Q: What does TASK give for an N vacancy with added F near the interface of Al2O3 on GaN(0001) (1.5 Å into the GaN from interface 1, the Ga face, (0001), of GaN against Al2O3) (remark: one site in one model; a metastable level in HSE06; the same calculation in HSE06 missed its lab check)?
A: The trap energy ET − EV for the +2/+1 transition, with respect to the GaN valence band is 2.41 eV and the trap energy ET − EV for the +1/0 transition, with respect to the GaN valence band is 1.38 eV.

Q: What does r2SCAN give for an N vacancy near the interface of SiO2 on GaN(1-100) (0.6 Å into the GaN from interface 2, at a site bonded to 3 Ga + 1 Si) (remark: one site in one model; the defect moves or rebonds away from this site; includes a wider rearrangement of the stack; not converged with the cell's size; the same calculation in HSE06 missed its lab check)?
A: The trap energy ET − EV for the +3/+1 transition, with respect to the GaN valence band is 0.72 eV.

Task: estimate the TASK result for interstitial hydrogen near the interfaces of Si3N4 with the two polar faces of GaN (5.4 Å into the GaN from interface 2, the N face, (000-1), of GaN against Si3N4, bonded to 1 Ga + 1 N at charge +1, bonded to 3 Ga at charge -1) (remark: one site in one model; one charge is only metastable; the H stays a proton, with its electrons on the stack's own atoms; the same calculation in HSE06 missed its lab check).
Answer: trap energy ET − EV for the +1/0 transition, with respect to the GaN valence band 3.36 eV

Q: What does HSE06 give for a missing nitrogen atom near the interface of Al0.25Ga0.75N coherently grown on GaN(0001) (interface 1: Ga-polar GaN(0001) in contact with Al0.25Ga0.75N, site 3.5 Å into Al0.25Ga0.75N with 1 Al and 3 Ga neighbours) (remark: one site in one model; this method missed its lab check)?
A: The trap energy ET − EV for the +3/+1 transition, with respect to the GaN valence band is 0.61 eV, the conduction band minimum of GaN minus the (+3/+1) charge transition level is 2.60 eV, the trap energy ET − EV for the +3/+1 transition, with respect to the Al0.25Ga0.75N valence band is 0.79 eV and the conduction band minimum of Al0.25Ga0.75N minus the (+3/+1) charge transition level is 2.92 eV.

Q: What does TASK give for a threefold-coordinated N with a dangling bond (bonded to three Ga) near the Al2SiO5/GaN(0001) interface (1.2 Å deep in GaN, interface 2, N-face (000-1) GaN/Al2SiO5) (remark: one site in one model; the same calculation in HSE06 failed its lab check on Si and SiC)?
A: The trap energy ET − EV for the +1/0 transition, with respect to the GaN valence band is 0.20 eV and the trap energy ET − EV for the 0/-1 transition, with respect to the GaN valence band is 1.12 eV.